Formula	Symmetry	Case	Method	Remark	E_f [eV]
CdCsLiO2	No. 12	neutral H interstitial defect (H_i), 30-atom cell, from the pure elements	MS2	doubtful: it includes the strain energy of another functional's geometry	1.0
YZrZn4	F-43m	neutral Zr vacancy, 24-atom cell, from the pure elements	HSE	doubtful: it includes the strain energy of another functional's geometry	0.5
GaIn3Mg2O8	No. 166	neutral Mg on the In site (MgIn), 56-atom cell, from the pure elements	PET-OMat-S (machine-learned potential)	-	-1.5
Co2Hf2In5Zr2	No. 10	neutral interstitial Zr (Zr_i), 33-atom cell, from the pure elements	r²SCAN	doubtful: a label or description may not fit the structure that was computed	2.8
ordered Ge0.1875Si0.8125	No. 5	neutral missing Ge atom (VGe) (site 2 of 2), 48-atom cell, Ge-rich	r²SCAN	-	3.9
AlAsIn2N2	No. 44	neutral missing Al atom (VAl), 30-atom cell, from the pure elements	LDA	doubtful: it includes the strain energy of another functional's geometry	4.4
AlPtSr2	No. 160	neutral interstitial Sr (Sr_i), 28-atom cell, from the pure elements	r²SCAN	-	1.8
LaPd2Sc	No. 123	neutral Pd on the Sc site (PdSc), 32-atom cell, from the pure elements	optPBE-vdW	doubtful: it includes the strain energy of another functional's geometry	0.8
Mo5Pt4	No. 139	neutral missing Pt atom (VPt), 27-atom cell, Mo-rich	MACE-MPA-0 (machine-learned potential)	-	2.3
Hf3ScTe8	No. 12	neutral N interstitial defect (N_i), 24-atom cell, from the pure elements	MS-PBEl	doubtful: it includes the strain energy of another functional's geometry	0.6
CIn2Ni6	No. 123	neutral N interstitial defect (N_i), 36-atom cell, from the pure elements	r²SCAN+rVV10	doubtful: the cell's symmetry or starting geometry may have kept it from a lower structure	2.0
rubidium copper trichloride	No. 15	neutral missing Rb atom (VRb), 40-atom cell, from the pure elements	r²SCAN+D3(BJ)	-	5.4
CRh3Sc	No. 221	neutral B interstitial defect (B_i), 35-atom cell, from the pure elements	r²SCAN	-	1.7
Zr2TaSnSe8	-	neutral Se vacancy (site 4 of 8) in a sheet, 36-atom cell, from the pure elements	HSE	doubtful: it includes the strain energy of another functional's geometry	2.1
Ag5Cu4	No. 157	neutral missing Ag atom (VAg) (next to 6 Ag and 6 Cu), 27-atom cell, Ag-rich	r²SCAN	doubtful	0.8
Ga5AlN4As2	Cm	neutral Ga vacancy (site 3 of 5), 36-atom cell, from the pure elements	optB88-vdW	doubtful: it includes the strain energy of another functional's geometry	2.2
ordered In0.5Al0.5N	No. 156	neutral Al on the In site (AlIn), 36-atom cell, from the pure elements	WC	doubtful: it includes the strain energy of another functional's geometry	-3.3
MoSSe3W	No. 11	neutral missing W atom (VW), 24-atom cell, from the pure elements	PET-OMat-S+D3(BJ) (machine-learned potential)	-	4.8
Ga2In5P3Sb4	No. 8	neutral missing P atom (VP) (site 2 of 3), 42-atom cell, from the pure elements	mBEEF	doubtful: it includes the strain energy of another functional's geometry	2.1
B2Fe3U	No. 191	neutral missing Fe atom (VFe), 36-atom cell, from the pure elements	HSE	doubtful: it includes the strain energy of another functional's geometry	1.9
AlO6ScZn3	No. 160	neutral missing O atom (VO) (site 2 of 6), 33-atom cell, from the pure elements	r²SCAN	-	4.2
AuCsSSe2	No. 15	neutral missing Se atom (VSe), 30-atom cell, from the pure elements	r²SCAN	-	0.3
ordered GaAs0.25Sb0.75	No. 115	neutral Sb on the As site (SbAs), 32-atom cell, from the pure elements	r²SCAN+D3(BJ)	-	0.3
C3N4Zr8	No. 12	neutral missing C atom (VC) (site 1 of 2), 30-atom cell, from the pure elements	PET-OMat-S (machine-learned potential)	-	1.8
In3Se4	-	neutral missing Se atom (VSe) (6-fold site) in a sheet, 28-atom cell, In-rich	rev-vdW-DF2	doubtful: it includes the strain energy of another functional's geometry	1.1
Hf4InN2Zn	No. 187	neutral Hf on the Zn site (HfZn), 32-atom cell, from the pure elements	GGA-PBEsol	-	1.1
CaIr2Ge2	I4/mmm	neutral Ge vacancy, 25-atom cell, from the pure elements	rev-vdW-DF2	doubtful: it includes the strain energy of another functional's geometry	2.8
La6S8Y	No. 139	neutral interstitial Y (Y_i), 30-atom cell, from the pure elements	r²SCAN+SOC	doubtful: it includes the strain energy of another functional's geometry	-1.0
ZrTi3Se8	-	neutral Se vacancy (next to 2 Ti and 1 Zr) in a sheet, 36-atom cell, from the pure elements	r²SCAN+rVV10	doubtful: it includes the strain energy of another functional's geometry	1.9
LaN4NbSr2	No. 31	neutral missing Nb atom (VNb), 32-atom cell, from the pure elements	HSE	-	13.5
Sc6ZnIn	P4/mmm	neutral In vacancy, 32-atom cell, from the pure elements	GAM	doubtful: it includes the strain energy of another functional's geometry	3.9
Sc2In3GaN6	P3m1	neutral Ga-on-Sc antisite (site 1 of 2), 36-atom cell, from the pure elements	HSE	-	4.3